Calculated properties

We ran G₀W₀@r²SCAN on CsMo3O9 (P6/mmm) and found that its reduction in band dispersion at EF by G₀W₀ corrections to r²SCAN is 0.00 %, its occupied band width W_occ (G0W0 starting from r²SCAN) is 1.08 eV and its Z(EF) from r2SCAN-based G0W0 is 0.65.
We ran r²SCAN+rVV10 on monoclinic DyGaI3Br (P21/c) and found that its G is 5 GPa and its Young's modulus is 13 GPa.
We ran r²SCAN on monoclinic Nb2ON2F (C2/m) and found that its formation energy is -1.93 eV atom⁻¹.
When tetragonal Cu2In3Ga (P-4m2) is calculated with r²SCAN, the magnetic moment is 0.00 Bohr magnetons per atom.